Calculated properties

Calculations on a Lu–F defect pair (LuHf–FO) in monoclinic hafnium dioxide (O site with 3 Hf ligands, mean bond length 2.08 Å, net spin moment 1 μB when the charge is +1 and 0 μB when it is 0) with HISS (remark: such values missed their lab check) yield an Eem for electron capture at q = +1 (vertical, if radiative) of 4.34 eV. With r²SCAN, we obtain for C at an interstitial site (C_i) in monoclinic zirconium oxide (net magnetization 1 μB (q = -3), 0 μB (q = -4), metastable geometry for q = -3) (remark: one charge is never the lowest (negative U); the same atoms are lower as another defect; such energies were too low in their lab check) an Eem for electron capture at q = -3 (vertical, if radiative) of 0.16 eV and a vertical photoionisation energy for electron release from charge state -4 of 2.57 eV.